Simulation summary

A neutral Ta vacancy (site 3 of 3) in Ta3V4Sn (P4/mmm) (32-atom cell) was studied in LDA, where its density of states within about 0.4 eV of the Fermi level equals 1.230 states/eV per atom. Zr2NiP2(10-10) (#194) (13.0 Å film) was studied in HSE06, where its density of states within about 0.2 eV of the Fermi level equals 0.250 states/eV per atom. PbSn3SeS3 (#8) was studied in r2SCAN+rVV10, where its calculated band gap equals 0.61 eV. MoCuAl2 (P4/mmm) was studied in HSE06, where its density of states within about 0.4 eV of the Fermi level equals 0.242 states/eV per atom, its spin polarisation near the Fermi level equals 32.07 % and its largest spin moment on one atom equals 0.659 μB.